{"formula": "baddeleyite (ZrO2)", "case": "interstitial Zr (Zr_i), charge -1, spin 1/2, about C1 symmetry, nucleus: Zr with 7 O at 2.10 to 2.36 Å and 1 Zr at 2.63 Å, 5.11 Å from the atom with the most spin", "xc": "r2SCAN on HSE06 geometries", "remark": "hardly checked against measurements for such a metal; the orbital term is left out, and may be large; the isotropic part lacks core polarization; in a test radical the isotropic part was over 25% off the all-electron value", "⁹¹Zr anisotropic hyperfine coupling constant b (A∥ = a + 2b) [MHz]": -4.60}
{"formula": "HfZrO4", "sg": "Pc", "case": "La on Zr's site, polar orthorhombic phase, Hf and Zr in alternate (001) planes, charge 0, spin 1/2, about C1 symmetry, nucleus: Zr with 7 O at 2.02 to 2.28 Å, 2.12 Å from the atom with the most spin", "xc": "PBEsol on HSE06 geometries", "remark": "a lower, rearranged state exists; the isotropic part lacks core polarization", "⁹¹Zr anisotropic hyperfine coupling constant b (A∥ = a + 2b) [MHz]": -0.94}